Relaxed structures from a DFT study of Si on Hf's site next to a vacancy of O in HfO2 (Pca21); at a 3-fold site of O

They can include metastable forms, forms that only their symmetry keeps from distorting, and reference structures, such as a clean host or a free molecule. Many lattices were held, and may come from another functional. Learned potentials proposed many of the starting structures, and made any amorphous part.

A supercell with the defect (31 Hf, 63 O and 1 Si atoms, charge +2), relaxed in r2SCAN:
95
Lattice="10.4922 0 0 0 5.0301 10.1176 5.2461 -10.0602 0" pbc="T T T"
Hf 5.395 -8.864 0.03
Hf 13.277 -6.206 0.014
Hf 5.402 -3.856 0.032
Hf 10.663 -3.839 0.013
Hf 2.774 -1.179 0.001
O 9.267 -4.857 1.241
O 9.258 0.19 1.223
O 6.639 -5.228 1.286
O 11.892 -5.23 1.283
O 4.025 -4.861 1.279
O 6.622 -0.22 1.27
O 3.985 0.202 1.267
O 1.392 -0.241 1.416
O 3.336 -2.224 1.747
O 5.984 -7.869 1.801
O 11.144 -7.888 1.796
O 8.542 -7.198 1.784
O 13.824 -7.22 1.821
O 5.959 -2.879 1.844
O 11.202 -2.861 1.793
O 8.615 -2.213 1.76
Hf 5.068 -6.235 2.524
Hf 10.294 -6.203 2.523
Hf 7.701 -3.875 2.515
Hf 12.94 -3.877 2.53
Hf 5.029 -1.195 2.536
Hf 10.225 -1.169 2.547
Hf 2.462 1.159 2.482
Hf 7.64 1.165 2.517
O 8.86 0.01 3.647
O 11.699 -5.222 3.813
O 3.856 -4.93 3.814
O 9.131 -4.808 3.807
O 6.32 -0.176 3.821
O 3.676 0.096 3.799
O 6.515 -5.39 3.87
O 1.058 0.673 4.105
O 12.324 -7.849 4.31
O 9.489 -7.331 4.258
O 7.195 -2.913 4.324
O 12.39 -2.765 4.269
O 4.547 -2.236 4.337
O 15.037 -7.42 4.39
O 9.834 -2.13 4.354
Hf 8.008 -1.184 5.041
Hf 13.291 -6.235 5.087
Hf 5.443 -3.881 5.078
Hf 10.713 -3.82 5.052
Hf 5.393 1.192 5.071
Hf 8.12 -6.035 5.186
Hf 2.843 -1.226 5.183
Si 10.51 1.379 5.212
O 9.491 0.339 6.088
O 11.94 -5.218 6.322
O 14.586 -4.874 6.33
O 9.307 -4.808 6.327
O 6.735 -0.128 6.333
O 4.099 0.17 6.345
O 6.702 -5.161 6.423
O 12.024 -0.319 6.462
O 0.817 2.208 6.45
O 6.018 -2.806 6.832
O 5.969 2.216 6.837
O 3.366 2.854 6.845
O 11.234 -2.875 6.868
O 3.428 -2.234 6.888
O 8.625 -2.079 6.861
O 8.632 2.866 6.885
Hf 10.394 -1.134 7.54
Hf 10.342 -6.201 7.632
Hf 15.62 -6.197 7.607
Hf 12.965 -3.876 7.608
Hf 7.731 -3.755 7.65
Hf 5.132 -1.168 7.625
Hf 2.487 1.137 7.578
Hf 7.703 1.229 7.613
O 14.362 -4.854 8.829
O 9.108 0.201 8.763
O 6.46 -5.182 8.928
O 11.723 -5.218 8.86
O 9.084 -4.842 8.857
O 6.474 -0.166 8.876
O 11.71 -0.159 8.895
O 3.838 0.196 8.862
O 1.843 2.244 9.246
O 9.772 2.842 9.345
O 12.419 -2.872 9.409
O 7.157 -2.828 9.406
O 4.549 -2.161 9.409
O 9.787 -2.163 9.363
O 7.138 2.185 9.396
O 4.519 2.861 9.401
Hf 10.647 -3.842 10.113
Hf 8.057 -1.144 10.09
Hf 8.04 3.877 10.102

A supercell with the defect (31 Hf, 63 O and 1 Si atoms, charge +2), relaxed in HSE06:
95
Lattice="10.4922 0 0 0 5.0301 10.1176 5.2461 -10.0602 0" pbc="T T T"
Hf 5.392 -8.86 0.035
Hf 10.641 -8.866 0
Hf 13.275 -6.212 0.021
Hf 5.397 -3.852 0.041
Hf 10.663 -3.838 0.012
Hf 2.771 -1.184 0.006
O 9.276 -4.868 1.239
O 9.26 0.177 1.211
O 6.646 -5.22 1.29
O 11.903 -5.224 1.283
O 4.034 -4.875 1.281
O 6.627 -0.21 1.27
O 3.989 0.193 1.268
O 1.392 -0.237 1.425
O 3.343 -2.234 1.738
O 8.614 -2.227 1.74
O 5.988 -7.862 1.789
O 11.151 -7.877 1.783
O 8.548 -7.209 1.775
O 13.833 -7.232 1.815
O 5.963 -2.872 1.836
O 11.209 -2.861 1.779
Hf 5.067 -6.239 2.531
Hf 10.292 -6.207 2.528
Hf 7.697 -3.875 2.521
Hf 12.941 -3.876 2.534
Hf 5.027 -1.197 2.543
Hf 10.205 -1.192 2.524
Hf 2.458 1.157 2.49
Hf 7.637 1.166 2.523
O 8.857 -0.004 3.631
O 11.689 -5.21 3.811
O 3.847 -4.94 3.813
O 9.123 -4.815 3.805
O 6.313 -0.162 3.82
O 3.666 0.077 3.795
O 6.51 -5.38 3.875
O 1.089 0.743 4.123
O 12.322 -7.839 4.3
O 9.491 -7.334 4.252
O 7.191 -2.901 4.313
O 12.39 -2.759 4.265
O 4.548 -2.247 4.329
O 9.83 -2.142 4.328
O 15.035 -7.414 4.4
Hf 8.018 -1.182 5.04
Hf 13.292 -6.236 5.096
Hf 5.449 -3.878 5.087
Hf 10.718 -3.814 5.052
Hf 5.399 1.199 5.079
Hf 8.129 -6.031 5.191
Hf 2.856 -1.237 5.193
Si 10.522 1.397 5.225
O 9.518 0.328 6.074
O 11.952 -5.205 6.322
O 14.6 -4.884 6.328
O 9.322 -4.821 6.324
O 6.756 -0.114 6.333
O 4.117 0.157 6.346
O 6.718 -5.151 6.426
O 12.044 -0.315 6.467
O 0.809 2.215 6.476
O 6.031 -2.795 6.823
O 8.641 -2.09 6.841
O 5.974 2.228 6.827
O 3.372 2.843 6.83
O 11.246 -2.861 6.852
O 3.443 -2.248 6.881
O 8.631 2.86 6.882
Hf 10.399 -1.13 7.536
Hf 10.337 -6.206 7.639
Hf 15.616 -6.197 7.615
Hf 12.962 -3.87 7.612
Hf 5.135 -1.174 7.635
Hf 2.491 1.138 7.585
Hf 7.696 1.239 7.627
Hf 7.734 -3.747 7.654
O 14.347 -4.864 8.824
O 9.096 0.191 8.758
O 6.449 -5.175 8.935
O 11.708 -5.207 8.86
O 9.071 -4.852 8.857
O 6.462 -0.156 8.882
O 11.7 -0.153 8.894
O 3.826 0.184 8.864
O 1.837 2.249 9.242
O 9.776 -2.174 9.347
O 9.76 2.833 9.34
O 12.408 -2.863 9.398
O 7.146 -2.815 9.39
O 4.54 -2.172 9.4
O 7.121 2.197 9.386
O 4.506 2.85 9.389
Hf 8.058 -1.148 10.095
Hf 8.031 3.88 10.099

A supercell with the defect (31 Hf, 63 O and 1 Si atoms, charge +2), relaxed in PBEsol:
95
Lattice="10.4922 0 0 0 5.0301 10.1176 5.2461 -10.0602 0" pbc="T T T"
Hf 5.395 -8.867 0.028
Hf 13.28 -6.206 0.012
Hf 5.404 -3.859 0.028
Hf 10.663 -3.84 0.013
O 9.265 -4.857 1.248
O 9.255 0.191 1.231
O 6.637 -5.232 1.289
O 11.89 -5.232 1.287
O 4.024 -4.859 1.283
O 6.621 -0.222 1.274
O 3.985 0.202 1.27
O 1.39 -0.245 1.407
O 3.336 -2.219 1.749
O 5.984 -7.875 1.803
O 11.145 -7.892 1.797
O 8.543 -7.198 1.788
O 13.825 -7.218 1.819
O 5.96 -2.881 1.843
O 11.202 -2.864 1.797
O 8.615 -2.21 1.762
Hf 5.07 -6.234 2.522
Hf 10.295 -6.204 2.525
Hf 7.699 -3.877 2.514
Hf 12.939 -3.877 2.528
Hf 5.031 -1.194 2.534
Hf 10.225 -1.167 2.549
Hf 2.462 1.153 2.473
Hf 7.644 1.162 2.516
O 8.874 0.025 3.664
O 11.704 -5.223 3.817
O 3.859 -4.928 3.819
O 9.136 -4.801 3.812
O 6.332 -0.182 3.825
O 3.69 0.111 3.804
O 6.518 -5.382 3.87
O 1.065 0.643 4.096
O 12.327 -7.852 4.309
O 9.501 -7.319 4.264
O 7.194 -2.914 4.324
O 12.39 -2.765 4.269
O 4.544 -2.228 4.338
O 15.043 -7.416 4.385
O 9.83 -2.128 4.356
Hf 10.715 -3.82 5.05
Hf 8.006 -1.184 5.041
Hf 13.293 -6.235 5.085
Hf 5.442 -3.88 5.074
Hf 5.394 1.19 5.066
Hf 8.124 -6.028 5.184
Hf 2.837 -1.216 5.177
Si 10.508 1.362 5.21
O 9.474 0.33 6.107
O 11.937 -5.221 6.326
O 14.581 -4.87 6.336
O 9.304 -4.801 6.334
O 6.724 -0.133 6.338
O 4.091 0.178 6.349
O 6.697 -5.162 6.423
O 12.011 -0.311 6.461
O 0.818 2.207 6.454
O 6.012 -2.81 6.832
O 5.97 2.213 6.836
O 3.364 2.86 6.846
O 11.232 -2.876 6.869
O 3.421 -2.225 6.884
O 8.619 -2.077 6.866
O 8.633 2.865 6.882
Hf 10.389 -1.136 7.544
Hf 10.342 -6.201 7.629
Hf 15.618 -6.197 7.602
Hf 12.965 -3.875 7.604
Hf 7.726 -3.757 7.649
Hf 5.128 -1.165 7.62
Hf 2.485 1.139 7.577
Hf 7.702 1.224 7.611
O 14.364 -4.853 8.834
O 9.11 0.203 8.775
O 6.462 -5.185 8.926
O 11.726 -5.22 8.864
O 9.087 -4.841 8.862
O 6.477 -0.17 8.88
O 11.713 -0.162 8.899
O 3.84 0.197 8.866
O 1.843 2.24 9.249
O 9.772 2.843 9.345
O 12.42 -2.874 9.408
O 7.158 -2.834 9.412
O 4.549 -2.16 9.405
O 9.788 -2.162 9.366
O 7.139 2.182 9.394
O 4.52 2.861 9.399
Hf 10.651 -3.844 10.111
Hf 8.058 -1.144 10.09
Hf 2.777 3.851 10.113
Hf 8.043 3.877 10.1

A supercell with the defect (31 Hf, 63 O and 1 Si atoms, charge +2), relaxed in RPBE:
95
Lattice="10.4922 0 0 0 5.0301 10.1176 5.2461 -10.0602 0" pbc="T T T"
Hf 5.4 -8.869 0.023
Hf 13.281 -6.203 0.005
Hf 5.407 -3.86 0.02
Hf 10.665 -3.841 0.012
O 9.256 -4.84 1.245
O 9.255 0.205 1.239
O 6.628 -5.24 1.28
O 11.878 -5.242 1.281
O 4.012 -4.844 1.275
O 6.615 -0.235 1.27
O 3.98 0.216 1.266
O 1.392 -0.249 1.407
O 5.975 -7.884 1.817
O 11.132 -7.908 1.819
O 8.53 -7.177 1.799
O 13.81 -7.203 1.833
O 11.192 -2.864 1.813
O 3.325 -2.209 1.762
O 8.612 -2.19 1.796
O 5.949 -2.895 1.863
Hf 5.07 -6.233 2.514
Hf 10.295 -6.202 2.52
Hf 7.704 -3.875 2.512
Hf 12.937 -3.878 2.524
Hf 5.031 -1.195 2.528
Hf 2.47 1.167 2.473
Hf 7.649 1.161 2.512
Hf 10.252 -1.143 2.576
O 8.891 0.053 3.683
O 11.711 -5.239 3.814
O 3.868 -4.915 3.815
O 9.142 -4.8 3.81
O 6.344 -0.198 3.82
O 3.693 0.122 3.801
O 6.522 -5.407 3.862
O 1.049 0.597 4.085
O 12.327 -7.861 4.322
O 9.477 -7.335 4.263
O 7.207 -2.931 4.345
O 12.391 -2.772 4.275
O 15.048 -7.424 4.378
O 4.548 -2.213 4.355
O 9.848 -2.107 4.392
Hf 8.003 -1.183 5.038
Hf 13.294 -6.238 5.077
Hf 5.436 -3.88 5.066
Hf 10.709 -3.827 5.051
Hf 5.389 1.184 5.057
Hf 8.107 -6.044 5.178
Hf 2.819 -1.206 5.165
Si 10.501 1.347 5.196
O 9.455 0.353 6.117
O 11.925 -5.235 6.318
O 14.566 -4.858 6.332
O 9.285 -4.793 6.328
O 6.706 -0.145 6.33
O 4.069 0.192 6.34
O 6.681 -5.172 6.416
O 11.983 -0.311 6.443
O 0.834 2.208 6.416
O 5.959 2.199 6.848
O 11.213 -2.897 6.895
O 5.993 -2.823 6.85
O 3.396 -2.207 6.897
O 8.597 -2.059 6.889
O 3.355 2.87 6.864
O 8.628 2.876 6.893
Hf 10.385 -1.14 7.545
Hf 10.344 -6.198 7.624
Hf 15.622 -6.2 7.595
Hf 12.969 -3.88 7.602
Hf 7.724 -3.763 7.643
Hf 5.122 -1.161 7.61
Hf 2.479 1.138 7.566
Hf 7.707 1.217 7.599
O 14.381 -4.842 8.834
O 9.125 0.218 8.772
O 6.475 -5.196 8.919
O 11.742 -5.236 8.859
O 9.101 -4.827 8.856
O 6.489 -0.182 8.866
O 11.726 -0.172 8.89
O 3.852 0.215 8.858
O 1.851 2.234 9.253
O 7.176 -2.851 9.433
O 12.438 -2.89 9.428
O 4.565 -2.145 9.42
O 9.806 -2.145 9.389
O 7.16 2.165 9.413
O 4.537 2.877 9.419
O 9.787 2.853 9.355
Hf 10.656 -3.847 10.107
Hf 8.057 -1.14 10.083
Hf 2.778 3.854 10.111
Hf 8.051 3.872 10.107
